First-principles data

optB88-vdW run on Mn3FeTe4 in P-3m1, #164, (10-10) facet, 10.6 Å film finished: magnetization M = 1.58 Bohr magnetons per atom
DFT-PBE run on ReW3S6Se2 in P3m1 finished: magnetization M = 0.00 Bohr magnetons per atom
WC run on FePt2Ag in C2/m, #12 finished: magnetization M = 1.02 Bohr magnetons per atom
r²SCAN+D3(BJ) run on VSnS4 in C2/m, #12, two-dimensional (2D) nanosheet, 2 layers finished: magnetization M = 0.17 Bohr magnetons per atom
DFT (LDA) run on CdI2-type MnI2, two-dimensional (2D) nanosheet, 2 layers (remark: not the ground state) finished: magnetization M = 1.67 Bohr magnetons per atom
DFT (LDA) run on NiFe in Pmmn, #59, (100) facet, 3.8 Å film finished: magnetization M = 1.69 Bohr magnetons per atom
optB88-vdW run on FeNi4 in C2/m, #12, (100) facet, 3.6 Å film finished: magnetization M = 1.10 Bohr magnetons per atom
DFT-r2SCAN run on beta-Mn2V2O7 in C2/m, (010) surface, 12.8 Å film finished: magnetization M = 0.91 Bohr magnetons per atom
BLYP run on Fe5Co in Cmmm, #65, (010) facet, 17.9 Å film finished: magnetization M = 2.34 Bohr magnetons per atom
DFT-r2SCAN run on alpha-Sr2VO4 in I4/mmm, #139, (001) facet, 12.6 Å film finished: magnetization M = 0.14 Bohr magnetons per atom
LDA (VWN) run on NbMnP in Pnma, #62 finished: magnetization M = 0.28 Bohr magnetons per atom
vdW-DF-C09 run on LaCoSi in P4/nmm, #129, (100) facet, 4.1 Å film finished: magnetization M = 0.00 Bohr magnetons per atom
DFT-PBE run on Ti, (001) film, about 12 Å thick, with Fe for the outermost Ti finished: magnetization M = 0.67 Bohr magnetons per atom
vdW-DF-cx run on L12 Fe3Pt, (111) facet, 8.6 Å film finished: magnetization M = 2.21 Bohr magnetons per atom
r²SCAN+rVV10 run on Co in Fd-3m, #227 finished: magnetization M = 1.89 Bohr magnetons per atom; vs observed: Co (P63/mmc): saturation moment per atom 1.71 μB (298 K)
r²SCAN+rVV10 run on TiWNi2 in P4/mmm, #123, (110) facet, 5.6 Å film finished: magnetization M = 0.20 Bohr magnetons per atom